Calculated properties

PtTa2S4Se2 (space group C2/m) was studied in r²SCAN+D3(BJ), where its average spacing between adjacent layers equals 5.961 Å.